Calculated properties

## SrC₂-II (space group C2/c)
r2SCAN results
εs: 8

## Al₄SrO₇ (space group C2/c), ε = +2% along [010], all other strain components zero
r2SCAN results
εs: 7